Ti₂FeCo₂ (space group Immm, no. 71), ε_[001] = -1%, uniaxial / GGA-PBEsol / magnetic moment: 0.25 μB per atom
WNi₄Al (space group F-43m, no. 216) / r²SCAN (remark: doubtful) / magnetic moment: 0.21 μB per atom
CuNi (space group Pmma, no. 51), in the CuPt lattice / DFT-LDA / magnetic moment: 0.16 μB per atom
Co₄In₃Ni₃ (space group P3m1, no. 156) / GGA-PBEsol / magnetic moment: 0.80 μB per atom
BaPbMnZn2As2O2 (space group I4mm) / MS-PBEl / magnetic moment: 0.54 μB per atom
V3Se2Te4 (space group P3m1), spins ferromagnetic / DFT-LDA / magnetic moment: 0.26 μB per atom
EuIn₂ (space group Imma, no. 74) / PBEsol+U / magnetic moment: 2.40 μB per atom
Fe₅Ir (space group Amm2, no. 38) / optB86b-vdW (remark: doubtful) / magnetic moment: 0.00 μB per atom
PtCo₃Al (space group Imm2, no. 44), in the PtCu₃Al lattice / GGA-PBEsol / magnetic moment: 0.93 μB per atom
MnGeSe₄ (space group P2/m, no. 10), ferromagnetic configuration / rev-vdW-DF2 / magnetic moment: 0.44 μB per atom
spinel MgV2O4 (space group Fd-3m) / LDA+SOC (remark: not the ground state) / magnetic moment: 0.45 μB per atom
VPt2S6 (space group R-3), spins alternating (10-10) planes / mBEEF / magnetic moment: 0.00 μB per atom